Computed values

| Formula | Symmetry | System | Functional | Remark | Result |
|---|---|---|---|---|---|
| bare (0001) surface of α-Al2O3 | - | surface O atom (bonded to 3 Al, and to Cl of the adsorbate; 0.1 Å below the adsorbate-free surface's top heavy atom) beside reacted Cl2 (split into Cl (on O) and Cl (on Al)), coverage 0.73 per nm² | r2SCAN ΔSCF on r2SCAN+rVV10 geometries | its lab check passed, but had no case like this; other products may be lower; less sure, as electrons probably drifted into a level that the hole pulls down | O 1s binding energy (referenced to the vacuum level of the adsorbate-free surface, calibrated to one measured line) 538.14 eV; O 1s chemical shift referenced to the substrate's own O 1s line 2.80 eV; final-state (screening) contribution to the O 1s binding energy shift from the substrate line -0.20 eV |
| hydrogenated amorphous silicon carbonitride (SiCN:H) with 39% H (modelled as Si36N22C28H54) | - | reaction Si-CH3 + HF → Si-F + CH4 of one molecule with one Si-CH3 bond, lowest found in a search over such bonds | PBE0-D3(BJ) on r2SCAN+rVV10 geometries | barely checked against measurements; the glass is a bond-switching model; probably about 0.2 eV too low, to judge by coupled cluster on molecules | transition state energy ETS (referenced to the free gas and pristine glass) 1.18 eV |
| ruthenium (Ru) | P63/mmc | hydrogen hopping between interstitial positions, at the highest saddle for diffusion along [001], H next to 3 Ru | r2SCAN | - | lower local-mode energy ħω_⊥ of hydrogen transverse to the path (frozen host) 226 meV; vibrational quantum of H for the higher of two modes orthogonal to the reaction coordinate (rigid host) 226 meV |
| Al_Ni substitutional defect at the (101) twin boundary in MnP-type NiSi | - | one solute atom per 1.01 nm² | RPBE | not checked against measurements; the solute relaxes over 1 Å off that site | impurity segregation energy at the most favourable site with respect to a substitutional lattice site in bulk NiSi (negative = exothermic) -1.46 eV |
| layered hexagonal GaN, held flat | - | clamped to the wurtzite phase's (0001) plane at -1% biaxial strain | HSE06 on r2SCAN+rVV10 geometries | not checked against measurements | energy difference from the wurtzite film, E − E_film(wurtzite) 636.0 meV per formula unit |
| rutile-structured TiO2 with Ti-site Ge substitution (1 in 8 f.u.) | - | (110) film clamped to the lattice of IrO2, space group Cm, the ideal rutile cell's axes a ≤ b, single domain at 0 K and fixed strain | LDA | the same calculation in r2SCAN+rVV10 missed its lab check; for one orientation of the dopants; the cell is polar, so this may be a frozen ferroelectric's response; undoped rutile TiO2 comes out much too soft | lowest principal static k-value 107; intermediate principal static dielectric constant 131; highest principal value of the static permittivity tensor 150 |
| wurtzite GaN with Sc on 33.3% of the cation sites | - | (0001) film at +3% biaxial strain, one quasi-random Ga32Sc16N48 cell | PBEsol | not checked against measurements | a-axis lattice parameter 3.398 angstrom; cell length c 5.008 angstrom |
| titanium nitride (TiN) | Fm-3m | free-standing (100) slab, 0.64 nm thick,, 3 atomic layers, with 5.6 O atoms/nm² adsorbed in an ordered layer on the top face | PBEsol on rescaled r2SCAN geometries | this method missed its lab check on elements' work functions; partly reconstructed from the ideal cut | mean work function φ (upper and lower surfaces) 4.95 eV |